Calculations on an In atom (bonded to 6 O at 2.06 to 2.51 Å) in In$_2$O$_3$ in the amorphous state (quenched sample no. 6, free of defects) with r2SCAN with semicore states (remark: such values missed their lab check, which had only other elements; a learned potential made the glass; the sign means little, as η is near 1) yield a quadrupole coupling C_Q of ¹¹⁵In of 267 MHz.

With rev-vdW-DF2, we obtain for the band of the Hf-O stretch of O bonded to Ge and Hf (mixed with the Ge-O stretch of O bonded to Ge and Hf; one mode per cell) at the reacting site after the step Ge-O-H* + HfCl4 → Ge-O-HfCl3* + HCl (earlier: GeCl4 binds at O-H and loses Cl as HCl, then H2O replaces the grafted group's Cl with OH, releasing HCl (three times)) on alpha-cristobalite SiO$_2$ (101) surface carrying 4.9 × 10¹⁴ single silanols/cm² (slab model with a cell area of 1.6 nm²) (remark: such values missed their lab check in r2SCAN+rVV10; the product may have lower forms) a harmonic wavenumber of 531 cm-1.

Calculations on an O atom (bonded to 4 In at 2.10 to 2.49 Å) in a-InZnO (In:Zn = 5:1) (quenched sample no. 6, free of defects) with r2SCAN with semicore states (remark: such values missed their lab check; a learned potential made the glass) yield a quadrupole coupling C_Q of ¹⁷O of -3.09 MHz.

Calculations on a Ga atom (bonded to 4 O; 3.31 Å from the defect) at an O vacancy holding one H (charge -1; as H on metal; the missing O was bonded to 3 In; nearest metals In at 1.9 Å, In at 2.0 Å, In at 2.4 Å, In at 3.0 Å and Ga at 3.5 Å) in non-crystalline In–Ga–Zn oxide with [In]:[Ga]:[Zn] = 3:2:1 with DFT-r2SCAN (remark: such values missed their lab check; a learned potential made the glass; metals trap two of the electrons, and in HSE06 such forms are almost never as stable as charge +1) yield a quadrupole coupling C_Q of ⁷¹Ga of 18.0 MHz and a field-gradient asymmetry η of 0.52.

Calculations on manganese on the aluminum site in α-Al$_2$O$_3$ (charge -1, spin 5/2, about C3 symmetry, nucleus: Al with 6 O at 1.90 to 1.93 Å, 2.76 Å from the atom with the most spin) with DFT-HSE06 yield a quadrupole coupling eQVzz/h of ²⁷Al of 1.23 MHz, a field-gradient asymmetry η of 0.00, a net spin on the atom (in its Voronoi cell) of 0.000 electrons and a net p spin on the atom (in its PAW sphere) of -0.001 electrons.

With r2SCAN on HSE06 geometries, we obtain for N on O's site next to a vacancy of O in ZrSiO4 (space group I41/amd) (charge 0, spin 1/2, about Cs symmetry, nucleus: Zr with 7 O at 2.06 to 2.24 Å, 3.76 Å from the atom with the most spin) (remark: this charge is never the stable one) a quadrupole coupling eQVzz/h of ⁹¹Zr of -51.2 MHz and a net spin on the atom (in its Voronoi cell) of 0.119 electrons.

Calculations on a free-standing fluorite-type CeO$_2$ (Fm-3m) nanosheet with (110) faces and 8 cation layers (after adsorption of 2 NH$_3$ per 42 Å² on each of the two surfaces) with r2SCAN on r2SCAN+rVV10 geometries (remark: not checked against measurements; sensitive to the arrangement of H) yield a magnitude of the difference between its faces' vacuum levels of 0.01 eV.

With r2SCAN+rVV10, we obtain for a bilayer of GaSe-type Ga2SSe (Se-Ga-Ga-S from the bottom) on SnS2 in AbC AbbA stacking (stacking order: bottom → top, anions: uppercase, in-plane lattices: strained to match) (remark: not checked against measurements) a valence band maximum relative to the vacuum above (at 0.24 of the way from Γ to K) of -6.297 eV, a share of the valence band maximum on layer 1 from the bottom of 7 %, a share of the valence band maximum on layer 2 from the bottom of 93 %, a conduction band minimum relative to the vacuum above (at M) of -5.348 eV, a share of the conduction band minimum on layer 1 from the bottom of 98 % and a share of the conduction band minimum on layer 2 from the bottom of 2 %.

Calculations on interstitial Ga near the interface of amorphous HfO2 on amorphous InGaZn4O7 (0.1 Å into the amorphous HfO2 from interface 2, bonded to 5 O at charge +3, bonded to 5 O at charge +1) with DFT-HSE06 (remark: one site in one model) yield a net spin moment (charge state +1) of 0.00 μB, a length of the Ga atom's shortest bond, to O (charge state +1) of 1.882 Å and an intrinsic atomic orbital (IAO) charge of the Ga atom (charge state +1) of 1.00 e.

Calculations on Ti-site co-substituted CaTiO$_3$ perovskite (1 Mg + 1 W, 8-f.u. cell) (most stable configuration found, fully relaxed, P1 symmetry, pseudocubic a ≤ b ≤ c) with PBEsol on r2SCAN+rVV10 geometries (remark: not checked against measurements) yield a mean Born effective charge of W along a of 8.78 e, a mean Born effective charge of W along b of 6.32 e, a mean Born effective charge of W along c of 8.70 e, a mean Born effective charge of Mg along a of 2.61 e, a mean Born effective charge of Mg along b of 2.73 e and a mean Born effective charge of Mg along c of 2.64 e.

With harmonic transition-state theory on rev-vdW-DF2, we obtain for the reaction IrCl(CO)3* → IrCl(CO)2* + CO* on Si-terminated IrSi(011) (axes b < a < c) precovered with 7.6 Cl per nm² (1.57 nm² cell) (remark: this method missed its lab check on clean surfaces' barriers; the layer rearranges into a higher form than its reference, and a lower one may exist; may be too fast, as any rise to the separated fragments isn't counted) a log10 of the reaction probability per collision from the gas (300 °C, if the layer doesn't block it) of -4.3.

With PBEsol on HSE06 geometries, we obtain for a sulfur–vacancy defect pair (S$_{\mathrm{N}}$–Vac$_{\mathrm{N}}$) in wurtzite AlN (space group No. 186) (charge +1, spin 1/2, about C1 symmetry, nucleus: S with 4 Al at 2.21 to 2.27 Å, part of the defect, 2.27 Å from the atom with the most spin) a quadrupole coupling eQVzz/h of ³³S of -3.66 MHz and a net spin on the atom (in its Voronoi cell) of 0.007 electrons.

With DFT-HSE06, we obtain for an yttrium–zirconium defect pair (Y$_{\mathrm{Hf}}$–Zr$_{\mathrm{Hf}}$) in monoclinic HfO$_2$ (space group No. 14) (charge 0, spin 1/2, about C1 symmetry, nucleus: Y with 7 O at 2.16 to 2.37 Å, part of the defect, 2.37 Å from the atom with the most spin) a net spin on the atom (in its Voronoi cell) of -0.004 electrons, a net s spin on the atom (in its PAW sphere) of -0.001 electrons, a net p spin on the atom (in its PAW sphere) of -0.003 electrons and a net d spin on the atom (in its PAW sphere) of -0.006 electrons.

Calculations on a Ga atom (with a share of the trapped electrons; neighbours O at 1.89, 1.91 and 2.03 Å; nearest metal Ga at 2.44 Å; 2.77 Å from the defect) at interstitial H (charge -1; as a hydroxyl; nearest metals Ga at 2.2 Å, In at 2.6 Å, Ga at 2.8 Å, Ga at 2.8 Å and Ga at 3.1 Å) in a-InGaO (In:Ga = 1:5) with r2SCAN ΔSCF (remark: not checked against measurements; a learned potential made the glass; metals trap two of the electrons, and in HSE06 such forms are almost never as stable as charge +1; includes a lasting rearrangement of the glass; without the cell's charged background, about 0.2 eV higher per unit of positive charge) yield a core-level Ga 2p binding-energy shift (relative to its element's mean in the defect-free film) of -0.45 eV.

With DFT-HSE06, we obtain for an added N atom (bonded to 1 H at 1.03 Å and 3 O at 1.34 to 1.39 Å; 0.9 Å into the amorphous In3GaZn2O8 from the interface) at an O vacancy with added NH (charge +6; 0.6 Å into the amorphous In3GaZn2O8 from the interface) in a stack of a-Al$_2$O$_3$/a-In$_3$GaZn$_2$O$_8$ stack (remark: one small model of the interface; includes a wider rearrangement of the stack; an unsure alignment; atoms move off their sites; the passivant doesn't stay bonded at the defect) an intrinsic-atomic-orbital (IAO) charge of N (ground state) of 0.52 e.

With rev-vdW-DF2//r2SCAN+rVV10, we obtain for the reaction Ga(CH3)3(g) → Ga(CH3)2* + CH3* (dissociative adsorption) at two neighbouring atoms of a step's edge (bare Si and bare Si) on otherwise H-covered Si(001)-(2×1) with SB steps (nonrebonded) (4.73 nm² simulation cell) (remark: not checked against measurements) a reaction energy (from the separated reactants to the product) of -2.86 eV.

With RPBE on r2SCAN geometries, we obtain for V substituted at the W position in non-crystalline W$_{39}$Si$_{23}$N$_{38}$ (avg. over sites) (remark: not checked against measurements; a learned potential made the glass; sites were chosen for an easy hop of the host's atom) a binding energy to a neighbouring W vacancy (positive if they attract) of -0.19 eV, a barrier to hop into a neighbouring W vacancy of 0.87 eV and an activation energy of the vacancy hop relative to W's own (barrier difference less binding) of -0.23 eV.

With PBE0-D3(BJ)/SMD//B3LYP-D4, we obtain for the aqueous-phase hydrolysis of the Zr-O linkage by H$_3$O⁺ in the Zr(OH)F$_2$-OZr(OH)$_3$ cluster representing ZrO$_2$ (extra explicit H2O: 3, etchant: 1 mol/L, reaction type: hydrolysis) (remark: this method missed its lab check; the change with temperature is unreliable; the metal has fewer neighbors than in many solids, so may react far more easily than its film; the metal may hold too few waters; ωB97M-V's barriers on metals are below measured ones; forms with a further bridge, which can be much lower, were left out) a log10 of the Eyring rate per bond in s⁻¹ (80 °C, 1 mol/L of etchant) of 5.3 and a log10 of the Eyring rate per bond in s⁻¹ (160 °C, 1 mol/L of etchant) of 6.7.

With DFT-r2SCAN, we obtain for rhodium on the titanium site in Ti$_2$AlC (space group No. 194) a Bader charge of Rh of -0.89 e, a magnetic moment of Rh of 0 μB, a relaxation volume of -5.9 Å³, a shortest Rh-C distance of 2.18 Å and a shortest Rh-Al distance of 2.75 Å.

With rev-vdW-DF2, we obtain for the band of the umbrella of CH3 bonded to N (mixed with the antisymmetric deformation of CH3 bonded to Si; 2 modes per cell) at the reacting site before the step SiMe3* → SiMe2* + Me* (earlier: SiMe3(NMe2) dissociates at its bond to NMe2) on Ir(111) with no preadsorbed species (slab model with a cell area of 1.0 nm²) (remark: such values missed their lab check in r2SCAN+rVV10) a harmonic wavenumber (intensity-weighted mean) of 1397 cm-1.

With DD-PBE0 on HSE06 geometries, we obtain for a titanium–vacancy defect pair (Ti$_{\mathrm{Mg}}$–Vac$_{\mathrm{Mg}}$) in periclase (MgO) (charge +2, spin 1, about C2v symmetry, nucleus: O with 6 Mg at 2.07 to 2.13 Å, 2.96 Å from the atom with the most spin, mean of 2 alike) (remark: HSE06, which gave the structure, may spread the hole too far) an isotropic ¹⁷O hyperfine coupling a of -0.82 MHz, an axial ¹⁷O hyperfine coupling b (A∥ = a + 2b) of -1.92 MHz, a quadrupole coupling eQVzz/h of ¹⁷O of -0.61 MHz and a net spin on the atom (in its Voronoi cell) of 0.020 electrons.

Calculations on polar orthorhombic (Pca21) ZrO2 with Sr on 6.25% of the cation sites and Nb on 12.5% of the cation sites (stress-free, one quasi-random Zr26Nb4Sr2O64 cell) with DFT-PBEsol yield a mean static permittivity (at fixed strain) of 31.3, a static permittivity along the long axis a (at fixed strain) of 24.7, a static permittivity along b (at fixed strain) of 35.8 and a static permittivity along the polar axis c (at fixed strain) of 33.3.

With PBE0-D3(BJ) on r2SCAN+rVV10 geometries, we obtain for the reaction Hf-O + H2S → Hf-SH + H-O of one molecule with one Hf-O bond in HfSiO$_4$ in the amorphous state (scissile bond 2 Å, one site picked for a low-lying TS, Hf reaction center bound to 6 O, departing O bound to 1 Si and 1 Hf at 164° from the scissile bond) (remark: not checked against measurements; a learned potential made the glass; other bonds change too; the search is unsure in glasses with a metal) an energy of the molecule beside the bond before it reacts (relative to the free gas and the empty glass) of -1.11 eV.

With DD-PBE0 on HSE06 geometries, we obtain for Ca on Zr's site next to a vacancy of O in monoclinic ZrO2 (space group P21/c) (charge -1, spin 1/2, on the O site with 3 Zr at a mean 2.09 Å, about C1 symmetry, nucleus: Zr with 7 O at 2.06 to 2.27 Å, 3.4 Å from the atom with the most spin) a net spin on the atom (in its Voronoi cell) of 0.007 electrons.